BaPbF6 [R-3]; DFT-r2SCAN; conduction-band effective mass: 0.80 m0
BaIn4Sb2 [C2/m], +0.75% shear strain between [001] and [010]; PET-OMAD-S (machine-learned potential); E_strained − E_unstrained: 0.080 meV per atom; shearing stress: 0.121 GPa
LuAl2CNO [R-3m]; DFT-PBEsol (remark: doubtful: the gap is so narrow that the bands may be inverted); conduction-band effective mass: 0.32 m0
CrPt2 [Cm], on the lattice of CrIr2; DFT-HSE06; magnetization M: 1.28 μ_B/atom